Computed values

- NbW2MoB4 (niobium tungsten molybdenum boride) (Amm2), neutral missing B atom (v_B) (site 1 of 3), 24-site supercell, all Δμ = 0 relative to the elemental phases: DFT-PBEsol formation energy 1.6 eV